First-principles data

[rev-vdW-DF2] AlH(CH3)2Cl(a) → AlH(CH3)Cl(a) + CH3(a) at the Al-terminated RuAl(100) surface (remark: this method missed its lab check; a lower path, on which other bonds change too, may exist): activation barrier from the adsorbed reactant = 1.38 eV
[r²SCAN+rVV10//rev-vdW-DF2] surface step AlH(acac)* → AlH* + acac* on the Ir(111) surface, acac: acetylacetonate (remark: the same calculation in rev-vdW-DF2 missed its lab check; the barrier may be far too high, as the path may not begin at the reactant's lowest pose; DFT didn't follow the whole path): activation barrier from the adsorbed reactant = 2.05 eV
[rev-vdW-DF2] surface reaction chain-C6(ads) → CCCC(ads) + C2(ads) on Ru(0001), chain-C6: a chain of bare carbon atoms (remark: this method missed its lab check): activation barrier from the adsorbed reactant = 1.32 eV
[r²SCAN+rVV10//rev-vdW-DF2] the reaction CH3CH2OH* → CH2CH2OH* + H* on Co(0001) (remark: the same calculation in rev-vdW-DF2 missed its lab check): activation barrier from the adsorbed reactant = 0.93 eV, energy of the transition state relative to the gas-phase reactant = 0.15 eV
[r²SCAN+rVV10//rev-vdW-DF2] Ir(CH2CHCH2)2* ⟶ Ir(CH2CHCH2)(CH2CCH2)* + H* at the Si-terminated (011) facet of IrSi (lattice constants b < a < c) (remark: the same calculation in rev-vdW-DF2 missed its lab check): activation barrier from the adsorbed reactant = 0.83 eV
[r²SCAN+rVV10//rev-vdW-DF2] dissociation of MoO((CH3)3CN)* into Mo((CH3)3CN)* and O* on the Mo(110) surface (remark: the same calculation in rev-vdW-DF2 missed its lab check; a ligand is bound by another atom than usual; the saddle has no imaginary mode on a rigid slab; the barrier may be too low, as DFT didn't follow the whole path; an earlier saddle may be higher): activation barrier from the adsorbed reactant = 0.48 eV
[RPBE//rev-vdW-DF2] reaction cyclo[C(CH2CH3)CH2CH2CHCH]* → EtCpH* + H* on Ru/Si-terminated CsCl-type RuSi(110), EtCpH: 1-ethylcyclopentadiene: activation barrier from the adsorbed reactant = 0.75 eV
[rev-vdW-DF2] reaction Rh(C2H4)(Cp)* → Rh(Cp)* + C2H4* on Rh(211) (remark: this method missed its lab check): activation barrier from the adsorbed reactant = 0.31 eV
[rev-vdW-DF2] cyclo[CH(SiCl3)CHCHCHCH]* ⟶ (Cp)* + SiCl3* on NbSi2(10-12) with Si termination (remark: this method missed its lab check): activation barrier from the adsorbed reactant = 1.44 eV, energy of the transition state relative to the gas-phase reactant = 0.05 eV
[r²SCAN+rVV10//rev-vdW-DF2] surface reaction AlClF_ads → AlF_ads + Cl_ads on IrAl(110), Al/Ir termination (remark: the same calculation in rev-vdW-DF2 missed its lab check): activation barrier from the adsorbed reactant = 0.41 eV
[rev-vdW-DF2] reaction SiH3SiH2* → SiH3* + SiH2* on Mo/Si-terminated tetragonal MoSi2(110) (remark: this method missed its lab check; an adsorbate has partly split): activation barrier from the adsorbed reactant = 0.52 eV
[rev-vdW-DF2] the reaction CH3NCH2* → CH3NCH* + H* on Si/Ti-terminated C54-TiSi2(131) (axes a < b < c) (remark: this method missed its lab check): activation barrier from the adsorbed reactant = 0.60 eV, energy of the transition state relative to the gas-phase reactant = -1.62 eV
[rev-vdW-DF2] dissociation of adsorbed CH3C(O)NCH into adsorbed CH3C(O)NC and H on Cu(111) (remark: this method missed its lab check): activation barrier from the adsorbed reactant = 0.82 eV